DFT results

* saddle point for the gas-phase W(CH3O)Br4 + CH3OH → W(CH3O)2Br3 + HBr protonolysis reaction, reaction path with 2S+1 = 2: ωB97X-D3(BJ) absolute frequency of the imaginary mode 629 cm-1, sum of Hirshfeld charges on the atoms of the first reactant -0.06 e, integrated spin density on the atoms of reactant 1 0.99
* vacuum-separated HfO2 (001) slab containing 8 cation planes and constructed from the tetragonal structure (space group P42/nmc), each surface loses 2 O per 25 Å² cell and gains 2 F per O lost, hkl referred to a 3.6 × 3.6 × 5.2 Å cell: r2SCAN+rVV10 (remark: the same calculation in HSE06 missed its lab check; it may have no barrier to the lower form; only metastable; the k-mesh can miss a band edge) bulk-referenced ionization potential (average of the two surfaces) 8.77 eV